Simulation summary

Task: estimate the transition-state theory on rev-vdW-DF2//r²SCAN+rVV10 result for bis(cyclopentadienyl)dimethylhafnium adsorbed on model native oxide of Mo: a-MoO$_3$, 4.1 OH nm⁻² (1.46 nm² cell) (remark: not checked against measurements; one patch of a glass that a learned potential made).
Answer: Arrhenius E$_a$ for molecular desorption at 250 °C 0.66 eV, common logarithm of k$_{des}$ in s⁻¹ for the molecularly adsorbed species leaving intact at 150 °C 10.3, common logarithm of k$_{des}$ in s⁻¹ for the molecularly adsorbed species leaving intact at 250 °C 11.8 and common logarithm of k$_{des}$ in s⁻¹ for the molecularly adsorbed species leaving intact at 350 °C 12.8

Task: estimate the HSE06-D3(BJ)//r²SCAN+rVV10 result for the reaction O-H* + Ru(tmm)(CO)3 → O-Ru(CO)3(tmm·H)* (Ru(tmm)(CO)3 = tricarbonyl(trimethylenemethane)ruthenium) at a full inhibitor layer of butylphosphonic acid (bound by BuPO3H2 + OH* → PC4H10O3* + H2O; 3.4 per nm²), less one molecule per cell, on amorphous TiO$_2$ surface bearing 4.1 OH groups per nm² (1.46 nm² cell) (remark: not checked against measurements; a higher saddle may lie on the way; a lower path may exist; from a constrained structure, not a true saddle; one patch of a glass that a learned potential made; the reference layer relaxed to a lower form).
Answer: apparent barrier (transition state vs. separated reactants) 2.47 eV, activation barrier relative to the adsorbed state 3.04 eV and increase in TS energy caused by the inhibitor, relative to the uninhibited surface, each at its best site 2.25 eV

Q: What does HSE06 on r²SCAN geometries give for slip by [0001] on (10-10) in GaAs in P63mc (between atomic planes 2.31 Å apart) (remark: not checked against measurements; the true top may lie between two points)?
A: The γ$_{us}$ (normal relaxation only) is 1547 mJ/m².

Task: estimate the rev-vdW-DF2//r²SCAN+rVV10 result for the reaction O-H* + Hf(NEtMe)4 → O-Hf(NEtMe)3* + HNEtMe (Hf(NEtMe)4 = tetrakis(ethylmethylamido)hafnium) at a full inhibitor layer of acetic acid (bound by AcOH + OH* → C2H3O2* + H2O; 3.4 per nm²), less one molecule per cell, on amorphous SiO$_2$ surface bearing 4.1 OH groups per nm² (1.45 nm² cell) (remark: not checked against measurements; from a constrained structure, not a true saddle; one patch of a glass that a learned potential made; the slab has a lower form).
Answer: apparent barrier (transition state vs. separated reactants) -0.69 eV and activation barrier relative to the adsorbed state 0.11 eV